Q: What does BEEF-vdW (VASP) give for the monolayer Pd/Au(111) surface with oxygen adsorbed from 1 L of O₂ at 700 K?
A: The differential O adsorption energy at the final coverage is -1.19 eV and the average oxygen chemisorption energy is -1.17 eV.

Q: What does HSE06 (PySCF) give for the insertion SiHCl + H₃Si–SiH₃ → H₃Si–SiHCl–SiH₃?
A: The triplet energy of the inserting species relative to its singlet is 121.17 kJ mol⁻¹.

Task: estimate the r²SCAN (CP2K, on a learned potential's structure, mesh ang: 40, transmission mesh ang: 190) result for the Rh Σ11(113) grain boundary with C at interstitial site 1.
Answer: area-specific resistance (ASR) 0.424 fΩ m²

Q: What does r²SCAN (VASP, relaxed, repeats: 2x1x1) give for B diffusion via Si⁰–Si¹⁺–O at the SiO₂/Si(110) interface (model E, entry 47, d(Si–Si) = 2.34 Å, ∠Si–O–Si = 145°, q = +1)?
A: The formation energy (references: atom in bulk crystalline Si, host with the same charge) is 2.25 eV.

Task: estimate the PET-MAD (a learned potential, grain ang: 14, relaxed ang: 9) result for a (11-23) grain boundary in Ru with C in hole 2 and its roomy atom taken out and O for its tight atom.
Answer: segregation energy normalized by the number of defects -1.05 eV, grain boundary energy per unit area 1.10 J/m^2 and excess volume 1.05 Å

Task: estimate the HSE06 + spin-orbit coupling result for sample 2 of the contact of amorphous Mo₀.₃₃Si₀.₆₇ on silicon with Si replaced by Sb at plane 3, site 4 (4 Si neighbours).
Answer: ΔE_seg (bulk reference) -0.95 eV and ΔΦ_Bn -0.491 eV

Task: estimate the HSE06 + spin-orbit coupling result for Se for Ge in plane 4 (site 3, with 1 Ge and 3 Si as neighbours) at a contact of amorphous Ti0.50(Si,Ge)0.50 on Si0.5Ge0.5, sample 4.
Answer: ΔE_seg (bulk reference) -0.62 eV and ΔΦ_Bn -0.415 eV

Q: What does kinetic Monte Carlo on the mean of r²SCAN and BEEF-vdW give for the monolayer Pt/Ru(0001) surface with oxygen adsorbed from 30 L of O₂ at 400 K?
A: The oxygen coverage θ_O is 0.00 ML.

Q: What does HSE06 give for Ge migration along Si⁰–Ge–CH₂ (Ge substituting for Si³⁺ and CH₂ for O) at the Si(110)/SiO₂ interface (model G, entry 8, Si–Si distance 2.37 Å, Si–O–Si angle 130°) under +4.0% strain?
A: The reaction energy ΔE for the diffusion step is -0.150 eV.

Task: estimate the HSE06 result for an elementary nitrogen jump along O–Si⁴⁺–O in the amorphous SiO₂ network (model A, around site 79, intertetrahedral Si–O–Si angles 137° and 138°).
Answer: defect formation energy E_form, taking the atom in crystalline silicon as the reference 2.91 eV, reaction energy ΔE for the diffusion step -0.09 eV and E_m 2.37 eV

Q: What does BEEF-vdW (VASP, free layers: 2, k points: 12, layers: 4) give for the +3.6%-strained Rh(1 ML)/Cu(111) surface with adsorbed oxygen?
A: The adsorption energy of oxygen at a coverage of 1/4 ML is -1.96 eV and the O–surface stretching frequency at 1/4 ML is 505 cm^-1.

Q: What does a tunnelling model on HSE06 + spin-orbit coupling give for sample 3 of the contact of amorphous Co₀.₅₀Si₀.₅₀ on silicon with Si replaced by Ga at plane 3, site 4 (4 Si neighbours)?
A: The log₁₀ of contact resistivity ρ_c in Ω-cm² is -9.28.

Q: What does PET-MAD (a learned potential) give for adsorbed oxygen on a single-layer Al skin on Ru(0001)?
A: The adsorption energy of oxygen at a coverage of 1/4 ML is -5.16 eV, the E_ads(O) from 1/4 to 1/2 ML is -5.17 eV, the incremental adsorption energy of O from 1/2 to 1 ML coverage is -5.82 eV and the O–surface stretching frequency at 1/4 ML is 430 cm^-1.

Task: estimate the r²SCAN (our DFT code, on a learned potential's structure, mesh ang: 23.5) result for the Cu Σ11(332) grain boundary.
Answer: grain boundary energy per unit area 0.823 J/m^2

Q: What does r²SCAN (CP2K, relaxed, basis: TZVP, force limit: 0.025) give for Si hopping along Si³⁺-Ge(for O)-Si⁴⁺ at a Si(001)/SiO2 interface, model A (across 2: Si-O-Si 124°)?
A: The reaction energy ΔE for the diffusion step is 0.190 eV.

Task: estimate the r²SCAN result for a Σ9(114) boundary in tungsten with sulfur segregated to interstitial site 1.
Answer: excess volume 0.750 Å and area-specific resistance (ASR) 1.765 fΩ m²

Task: estimate the r²SCAN result for the B dopant occupying void site 3, surrounded by 1 Ti, 2 Ge and 1 Si atoms, in the film of amorphous-Ti₀.₅₀(Si,Ge)0.50-on-Si₀.₅Ge₀.₅ contact sample 4.
Answer: ΔV on dopant incorporation 10.1 Å^3, post-dopant-removal residual energy 0.00081 eV and abs(ΔV) remaining after removal of the dopant 0.097 Å^3

Q: What does MP2 (PySCF) give for CO release from F₂(H₃SiO)Si-OCF?
A: The reaction energy is -2.569 eV.

Task: estimate the r²SCAN (VASP, unrelaxed, k points: 2, spin orbit: False) result for a-Ni₀.₅₀(Si,Ge)0.50/Si₀.₅Ge₀.₅ contact sample 2 with Sn incorporated on Ge site 3 (layer 1, neighbouring atoms: 1 Ni, 1 Ge, 2 Si).
Answer: ΔE_seg (bulk reference) -0.25 eV and ΔΦ_Bn 0.005 eV

Task: estimate the r²SCAN (our DFT code, on VASP's structure) result for the As dopant occupying void site 1, surrounded by 1 Ti, 3 Ge and 4 Si atoms, in the film of amorphous-Ti₀.₅₀(Si,Ge)0.50-on-Si₀.₅Ge₀.₅ contact sample 14.
Answer: ΔE_seg (bulk reference) 1.75 eV and ΔΦ_Bn 0.014 eV

Task: estimate the LDA (CP2K, unrelaxed, basis: double-ζ polarised, grid ry: 600, mesh ang: 28, transmission mesh ang: 130) result for the Mo Σ5(310) STGB.
Answer: area-specific resistance (ASR) 0.654 fΩ m²

Task: estimate the r²SCAN (our DFT code, on VASP's structure) result for the As-on-Si substitution with 6 Ti and 2 Si neighbours in the film of the a-Ti₀.₅₀Si₀.₅₀-on-Si contact (site 13, sample 6).
Answer: ΔE_seg (bulk reference) -0.71 eV and ΔΦ_Bn 0.014 eV

Q: What does r²SCAN give for Sn in a void of the film (site 2, with 3 Ti and 6 Si as neighbours) at a contact of amorphous Ti0.50Si0.50 on Si, sample 1?
A: The ΔV on dopant incorporation is 16.0 Å^3, the post-dopant-removal residual energy is 0.00022 eV and the abs(ΔV) remaining after removal of the dopant is 0.0099 Å^3.

Task: estimate the r²SCAN result for a (31-40) grain boundary in Ru, second form, with C for its roomy atom.
Answer: segregation energy normalized by the number of defects 0.72 eV, grain boundary energy per unit area 2.32 J/m^2, excess volume 0.617 Å and area-specific resistance (ASR) 1.040 fΩ m²